| Compound | Symmetry | Case | Method | Result |
|---|---|---|---|---|
| TaNb5As3P3 | Imm2 | neutral phosphorus-site vacancy (V_P) (site 1 of 3), 48-atom cell | HSEsol | density of states within about 0.4 eV of the Fermi energy 0.224 states/eV per atom |
| Ni8Cu | I4/mmm | - | DFT-PBEsol | density of states within about 0.4 eV of the Fermi energy 1.474 states/eV per atom; degree of spin polarisation around EF -65.02 %; maximum spin magnetic moment on a single atom 0.626 μ_B |
| Mo2CoNi | I4/mmm | neutral Co-on-Mo antisite, 32-atom cell | r2SCAN+rVV10 | density of states within about 0.4 eV of the Fermi energy 0.729 states/eV per atom; degree of spin polarisation around EF 21.35 %; total spin moment ms of the cell 10.9 μ_B; maximum spin magnetic moment on a single atom 1.839 μ_B |
| Rh6SnSb | Fm-3m | neutral tin-site vacancy (V_Sn), 32-atom cell | DFT-PBEsol | density of states within about 0.4 eV of the Fermi energy 1.091 states/eV per atom |
| C54 titanium disilicide | - | ruthenium on the titanium site (Ru_Ti), 1 in 12 | GAM | density of states within about 0.4 eV of the Fermi energy 0.316 states/eV per atom |
| Hf4NiSi | P4/mcc | neutral hafnium-site vacancy (V_Hf), 24-atom cell | optB88-vdW | density of states within about 0.4 eV of the Fermi energy 0.964 states/eV per atom |
| D019 MoCo3 | P63/mmc | Ta substituting for Co, 1 in 18 | DFT-PBEsol | density of states within about 0.4 eV of the Fermi energy 1.072 states/eV per atom; maximum spin magnetic moment on a single atom 0.000 μ_B; degree of spin polarisation around EF -0.03 % |
| K2TiNbO6 | P4mm | neutral K vacancy (site 1 of 2), 30-atom cell | DFT-PBEsol | density of states within about 0.4 eV of the Fermi energy 0.453 states/eV per atom; degree of spin polarisation around EF -47.45 %; total spin moment ms of the cell 3.867 μ_B; maximum spin magnetic moment on a single atom 0.457 μ_B |